Simulation summary

At the PBE+D3(BJ) level, InPS2Te2 [C2] (-3% biaxial strain parallel to (001)) (remark: doubtful) shows an orientationally averaged effective hole mass (harmonic average) of 0.305 m_e.
According to r2SCAN+D3(BJ), CdZn5OTe5 [P3m1] (remark: doubtful: the gap is so narrow that the bands may be inverted) has an orientationally averaged effective hole mass (harmonic average) of 0.276 m_e.
According to GGA-PBE, KScHf2O6 [Pmm2] (remark: doubtful) has an orientationally averaged effective hole mass (harmonic average) of 2.071 m_e.
At the PW91 level, Hf2ZrTiO8 [P-42m] (+1.2% biaxial strain parallel to (001)) (remark: doubtful) shows an orientationally averaged effective hole mass (harmonic average) of 2.381 m_e.
At the r²SCAN level, Zr2PtNiGe2 [P-4m2] (fixed Ti2PtNiGe2 cell) shows an orientationally averaged effective hole mass (harmonic average) of 0.473 m_e.
At the GLLB-SC level, K3Cu3As2 [R-3m] (+1.5% biaxial strain parallel to (0001)) shows an orientationally averaged effective hole mass (harmonic average) of 0.954 m_e.
At the SCAN level, InGaAsP [Cm] shows an orientationally averaged effective hole mass (harmonic average) of 0.113 m_e.
At the GGA-PBEsol level, Föppl-structure LiO shows an orientationally averaged effective hole mass (harmonic average) of 2.781 m_e.
At the DFT-LDA level, W2Mo2Se3Te5 [P3m1] (remark: doubtful: the gap is so narrow that the bands may be inverted) shows an orientationally averaged effective hole mass (harmonic average) of 0.715 m_e.
According to GGA-PBEsol, β-Si3N4 [P63/m] (at 5 GPa) has an orientationally averaged effective hole mass (harmonic average) of 0.992 m_e.
According to AM05+U, BaSrHfTiO6 [Pmmm] (remark: doubtful) has an orientationally averaged effective hole mass (harmonic average) of 1.195 m_e.
According to GGA-PBEsol, Ti3GeO8 [P3m1] (remark: doubtful) has an orientationally averaged effective hole mass (harmonic average) of 1.307 m_e.